Within r2SCAN, HoHTe [P-6m2] is found to have a H-site Vzz of -0.38 ×10²¹ V/m², an EFG asymmetry (H) of 0.00, an abs(CQ) for H of 0.026 MHz, a highest pure quadrupole resonance frequency of hydrogen of 0.020 MHz, a Te-site Vzz of 8.92 ×10²¹ V/m² and an EFG asymmetry (Te) of 0.00.